CuAu (C2/m)
functional: DFT (r2SCAN)
⟨ε_2^inter⟩ (800–2500 nm): 26